Simulation summary

[r2SCAN+U] GdCuO3 (R-3c): shear modulus = 75 GPa, Young's modulus = 198 GPa
[r²SCAN] orthorhombic CoTe2 (Pnnm, no. 58): largest atomic moment = 1.17 μB, magnetisation = 0.17 T, size of the spin polarisation at Fermi level = 100 %, lead of parallel spins over the best other order = 86 meV per magnetic atom
[r2SCAN+rVV10] MnMg3Te4 (113) surface (P-4m2, no. 115): surface energy = 0.54 J/m2
[HSE06+D3] Zn2MgN2 (P-3m1, no. 164): magnetic moment = 0.00 μB/atom
[r²SCAN] Al2Pd13 (C2/m, no. 12), elements: metals: energy of the cheapest swap of two unlike atoms = 0.09 eV
[HSE] Zn2TeS (Cm, no. 8): calculated band gap = 2.16 eV [experimental value: ZnS0.5Te0.5 (alloy): band gap 2.36 eV]
[HSE] Mo3Pr2O12 (C2/c, no. 15): formation energy = -2.52 eV/atom
[r2SCAN+rVV10] Sc3LiSe4 (I4/mmm, no. 139): elongation of the equilibrium shape = 1.04, flatness of the equilibrium shape = 1, mean surface energy of the equilibrium shape = 0.626 J/m², formation energy of a 5 nm particle = -1.739 eV per atom, sphericity of the equilibrium shape = 0.81
[r2SCAN+rVV10] CuCdAlTe3 (I-42d): binding energy of a hydrogen-like donor = 15.9 meV, orbital radius of a hydrogen-like donor = 43.5 Å, static permittivity that screens a point charge = 10.4
[a search for surface states (r2SCAN)] MoIn2O6 (P4_2/mnm, no. 136) (remark: may differ on a face or cut of like energy): calculated reach of empty surface states into the gap = 0.00 eV, calculated reach of filled surface states into the gap = 0.34 eV, calculated part of the gap that surface states fill = 0.34 eV
[r2SCAN+rVV10] PdBiS (P2_13, no. 198): bulk modulus = 97 GPa
[r2SCAN+rVV10] LuLaO3 (001) surface (Pnma, no. 62): surface energy = 1.43 J/m2
[HSE] CuNaTe (P6_3/mmc, no. 194): calculated band gap = 1.60 eV
[HSE] NiCaGe2O6 (C2/c, no. 15): calculated least direct gap = 4.41 eV, density = 4.76 g/cm³, energy above competing phases = 4 meV/atom
[r²SCAN] NbScP (102) surface (Pnma, no. 62): surface energy = 1.97 J/m2
[r²SCAN] Hg4SeS3 (Pmn2_1, no. 31): volume = 26.9 Å³/atom
[BEEF-vdW, on RPBE's structures] Ga4Mn (110) surface (Im-3m, no. 229): adsorption energy of O by BEEF-vdW = -0.44 eV
[r²SCAN] Gd8Lu7CrO24 (P-1) (remark: the magnetic order is undecided): magnetic moment = 0.28 μB/atom
[the study of doping limits (r2SCAN, against HSE06's band edges)] AlCdCuS3 (Cm, no. 8): n-type doping limit below the conduction-band bottom = 0.53 eV, p-type doping limit above the valence-band top = -0.06 eV, lower doping limit = -0.06 eV
[r²SCAN] Ir4La8Ca (I4/m, no. 87): density = 8.56 g/cm³, energy above competing phases = 100 meV/atom, cohesive energy = 5.30 eV/atom, states at Fermi level = 0.77 per eV per atom
[the study of adsorption in HSE06 (starting from r2SCAN+rVV10's structures)] SnTe (Pnma), (100) surface: adsorption energy of O by HSE06 = 1.93 eV, adsorption energy of S by HSE06 = 1.06 eV, adsorption energy of O less that of S by HSE06 = 0.87 eV
[B3LYP] Cu7KP8N16 (I-4, no. 82), NSP calculation: volume = 10.3 Å³/atom
[r²SCAN] KCu3S2 (C2/m), neutral Cu vacancy: change of the net moment by a vacancy = 0.00 μB
[r²SCAN] Lu5Ge3 (P63/mcm), (10-11) surface: work function = 3.37 eV
[r²SCAN] Zr6ON (R32), interstitial He: binding energy of one added He atom = -2.36 eV, volume that one added He atom takes up = 5.9 Å³, change of the cell's net moment with one He atom added = 0.00 μB
[r2SCAN+U] NpRb2O4 (I4/mmm, no. 139): bulk modulus = 58 GPa
[an optimally tuned hybrid (PBE-based)] Rb3YB2O6 (Pnnm, no. 58): tuned share of exact exchange at short range = 32.0 %, spread of the Wannier function that it's tuned on = 2.24 Å²
[r2SCAN+rVV10] olivine-type Mn2SiS4 (Pnma, no. 62): shear modulus = 32 GPa, Young's modulus = 83 GPa
[r²SCAN] WZr16Pb15O48 (P1, no. 1): volume = 14.4 Å³/atom
[a fit to the RPA's screening (on r2SCAN's bands)] SnAg2BaS4 (I222, no. 23): inverse range of the screening = 1.26 Å⁻¹
[HSE] Bi2Sr2S5 (Pnma, no. 62): calculated band gap = 1.82 eV
[r2SCAN+rVV10] NaSbSe2 (R-3m): density = 4.96 g/cm³, energy above competing phases = 23 meV/atom, cohesive energy = 3.06 eV/atom [experimental value: NaSbSe2 (β, NaCl type, high-temperature modification, Fm-3m): density 4.73 g/cm³ (X-ray density)]